Simulation summary

Q: What does r²SCAN give for Y3CuSiS7 (P6_3)?
A: The position of the strongest Raman peak is 401 cm⁻¹, the % of total integrated Raman intensity in the dominant peak is 30, the Raman scattering efficiency of the most intense mode is 450 ×10⁻⁹ per cm per sr, the summed Raman efficiency ΣS_i (all peaks) is 1500 ×10⁻⁹ per cm per sr and the mean optical dielectric constant is 6.84.

Task: estimate the r²SCAN result for Cs2Ba2(CO3)3 (I2_13).
Answer: position of the strongest Raman peak 1071 cm⁻¹, % of total integrated Raman intensity in the dominant peak 16, Raman scattering efficiency of the most intense mode 26 ×10⁻⁹ per cm per sr, summed Raman efficiency ΣS_i (all peaks) 170 ×10⁻⁹ per cm per sr and mean optical dielectric constant 2.65